DFT results

| Formula | Space group | Functional | Remark | E_f [eV per atom] |
|---|---|---|---|---|
| Fe2Co2BC | Pm | PET-OMat-S (machine-learned potential) | - | 0.00 |
| Zr2HfSiO8 | Cmmm, orthorhombic | AM05 | doubtful: it includes the strain energy of another functional's geometry | -3.17 |
| Re2Si | P63/mmc | PBEsol | - | 0.23 |
| Ga6N5As | Cm, monoclinic | r2SCAN | - | -0.40 |
| scandium copper chromium sulfide ScCuCr2S4 | P4/mmm, tetragonal | PBEsol | doubtful: it includes the strain energy of another functional's geometry | -0.67 |
| scandium gallium aluminum nitride Sc2GaAlN4 | P4/mmm, tetragonal | vdW-DF-cx | - | -1.57 |
| ZrRuN2 | P-6m2 | MACE-MPA-0 (machine-learned potential) | - | -0.45 |
| MgSiSb2 | Pna2_1, orthorhombic | r2SCAN | doubtful: it includes the strain energy of another functional's geometry | -0.10 |